Within PBE+D3(BJ), hexagonal BaSr3H6N2Se12 in P-6, no. 174 (remark: doubtful: it includes the strain energy of another functional's geometry) is found to have a formation enthalpy of -0.46 eV/atom.
Within DFT (PBEsol), hexagonal molybdenum monophosphide is found to have a N(E) within ~0.2 eV of EF of 0.406 states/eV per atom and an average electron speed at the Fermi level of 6.026 10⁵ m/s.
A Cu-on-Zn substitution in rhombohedral Zn2GaAl3O8 in R-3m, no. 166 (1 of 4 replaced) was studied in PBE+D3 (remark: doubtful: it includes the strain energy of another functional's geometry), where its energy of substitution equals 2.80 eV.
Within SevenNet-0 (machine-learned potential), NiGe in R-3m is found to have a formation enthalpy of -0.17 eV/atom.
A neutral Te vacancy defect (next to 3 Ge and 3 Sc) in a sheet of GeBiScTe4 (28 atoms per supercell, pure elements as reference) was studied in WC (remark: doubtful: it includes the strain energy of another functional's geometry), where its ΔEf equals 2.60 eV.
Within HSE06 hybrid DFT, α-cristobalite silicon(IV) oxide(0 0 1) in P41212, no. 92 (10.7 Å thick film) is found to have a conduction band minimum below the vacuum level of 3.96 eV. Experimentally, SiO2 (phase not stated) has an electron affinity of 0.9 eV.
Within rev-vdW-DF2, an ultrathin sheet of monoclinic Ta2PdSe6 in C2/m, no. 12 (thickness of 2 layers) is found to have a N(E) within ~0.2 eV of EF of 0.152 states/eV per atom.
Within PET-OMat-S (machine-learned potential), monoclinic TiTa3O8 in P2/m, no. 10 is found to have a cell volume per atom of 11.7 A^3/atom.